When GaAgSeS (space group P21/c, no. 14) is calculated with PBE, the calculated density is 5.41 g/cm³, the E_coh per atom is 3.11 eV atom⁻¹ and the D(EF) is 0.01 per eV per atom.
We ran r2SCAN on AuCsO (space group Cmcm, no. 63) and found that its calculated density is 6.20 g/cm³, its ΔE vs. competing phases is 36 meV/atom and its E_coh per atom is 3.21 eV atom⁻¹. As measured, AuCsO (tetragonal, KAgO type, I-4) has a density of 7.21 g/cm³ (X-ray).
We ran r2SCAN on SnPdRhMn (space group F-43m, no. 216) and found that its calculated density is 10.07 g/cm³, its ΔE vs. competing phases is 46 meV/atom, its E_coh per atom is 4.52 eV atom⁻¹ and its D(EF) is 0.59 per eV per atom.
When Li3Br2Cl (space group P-3m1, no. 164) is calculated with r2SCAN, the calculated density is 3.10 g/cm³, the ΔE vs. competing phases is 14 meV/atom and the E_coh per atom is 3.29 eV atom⁻¹.
When Ir3ScB2 (space group P6/mmm, no. 191) is calculated with PBE, the calculated density is 13.64 g/cm³, the ΔE vs. competing phases is 3 meV/atom, the E_coh per atom is 7.05 eV atom⁻¹ and the D(EF) is 0.17 per eV per atom.
When SrIn2Se4 (space group Cccm) is calculated with r2SCAN, the calculated density is 5.04 g/cm³, the ΔE vs. competing phases is 10 meV/atom and the E_coh per atom is 3.59 eV atom⁻¹.
We ran r2SCAN on ScYS3 (space group Pnma, no. 62) and found that its calculated density is 3.59 g/cm³, its ΔE vs. competing phases is 5 meV/atom and its E_coh per atom is 5.70 eV atom⁻¹. Measurements on ScYS3 (orthorhombic, Pna21) find a density of 3.63 g/cm³ (single crystal, X-ray density).
When PtCaO3 (space group R-3, no. 148) is calculated with r2SCAN+rVV10, the calculated density is 7.46 g/cm³, the ΔE vs. competing phases is 94 meV/atom and the E_coh per atom is 5.13 eV atom⁻¹.